Computed values

HCHO adsorbed on CO-precovered Ru(0001) with 9.8 CO per nm², supercell area of 1.02 nm² / rev-vdW-DF2 / net Bader charge of the adsorbate: 0.06 e / work function shift upon adsorption: -0.61 eV / highest unscaled harmonic adsorbate frequency ω_max: 3024 cm^-1
CHOH adsorbed on the Rh(211) surface with 1.7 preadsorbed Cp ligands per nm², supercell area of 1.78 nm² / rev-vdW-DF2 (remark: the search may have missed a lower arrangement of the layer) / net Bader charge of the adsorbate: -0.14 e / work function shift upon adsorption: 0.05 eV / highest unscaled harmonic adsorbate frequency ω_max: 3173 cm^-1
NH3 adsorbed on Mo(321) precovered with 6.3 Br per nm², 1.11 nm² cell / rev-vdW-DF2 (remark: the layer rearranges into a higher form than its reference, and a lower one may exist) / net Bader charge of the adsorbate: 0.08 e / work function shift upon adsorption: -0.16 eV / highest unscaled harmonic adsorbate frequency ω_max: 3420 cm^-1